Calculated properties

At the r²SCAN+rVV10 level, fcc Al(111) grown on antifluorite K2S(111) (remark: this method failed a lab check: work of separation) shows a work of separation of 0.261 J/m².
At the r²SCAN+rVV10 with HSE06 band edges level, hexagonal Mg(0001) on β-Mg2V2O7(001) (remark: this method failed a lab check: a barrier's change between two metals on one substrate) shows an electron barrier of 0.412 eV and a hole barrier of 3.81 eV.
According to DFT-r2SCAN, RuSc on amorphous HfO2 (remark: a learned potential made the glass; this method failed a lab check: effective work function on HfO₂) has an effective work function of 3.48 eV.
At the r²SCAN+rVV10 level, cubic RbCl(100) grown on cubic BaSnO3(100) shows a work of separation of 0.417 J/m², a shortest distance across of 2.69 Å and an interface dipole of -1.05 eV.
According to r²SCAN+rVV10 with HSE06 band edges, HfN(100)/monolayer MoS2 (remark: this method failed a lab check: a barrier's change between two contacts, against spectra) has an electron barrier of 0.335 eV and a hole barrier of 1.74 eV.
At the r²SCAN with HSE06 band edges level, the Al2O3–Nb3Si interface (remark: a learned potential made the glass; doubtful) shows a hole barrier of 4.39 eV.
According to r²SCAN+rVV10, cubic Ca(111) grown on trigonal CaZn2P2(0001) (remark: this method failed a lab check: work of separation) has a work of separation of 1.70 J/m².
According to r²SCAN+rVV10, P4/mmm MnPt(101) on P4/mmm MnIr(101) has a work of separation of 4.79 J/m², a shortest distance across of 2.66 Å and a contact potential of 0.102 eV.
According to r²SCAN+rVV10, tetragonal InGaAs2(112) [zincblende (110)] grown on tetragonal CaO2(001) has a work of separation of 0.611 J/m², a shortest distance across of 1.70 Å and an interface dipole of -0.240 eV.
At the r²SCAN+rVV10 level, C2/c ZnSiO3(100) on P63/mmc WS2(0001) shows a work of separation of 0.508 J/m², a shortest distance across of 2.43 Å and an interface dipole of 1.28 eV.
At the r²SCAN+rVV10 level, Cc Ga2Se3(010) on F-43m SiC(110) shows a work of separation of 1.33 J/m², a shortest distance across of 1.98 Å and an interface dipole of -0.844 eV.
According to r²SCAN+rVV10, hexagonal Ti(10-10) grown on cubic RbCaF3(100) has a shortest distance across of 1.98 Å and an interface dipole of 3.65 eV.
According to r²SCAN+rVV10, R32 Ga7Te10(01-12) on F-43m CdSe(110) has a work of separation of 0.417 J/m², a shortest distance across of 2.44 Å and an interface dipole of 0.243 eV.
According to r²SCAN+rVV10, P3121 Te(10-10) on P42/mnm TiO2(100) has a work of separation of 0.336 J/m², a shortest distance across of 3.07 Å and an interface dipole of -0.610 eV.
According to r²SCAN+rVV10, antifluorite Na2O(110) grown on orthorhombic Ca3AsN(100), coincidence cell 2 has a work of separation of 1.24 J/m², a shortest distance across of 2.21 Å and an interface dipole of -0.101 eV.
According to r²SCAN+rVV10, rhombohedral Ba2NF(0001) grown on cubic InP(111)A, coincidence cell 4 has a work of separation of 0.796 J/m², a shortest distance across of 2.19 Å and an interface dipole of -1.26 eV.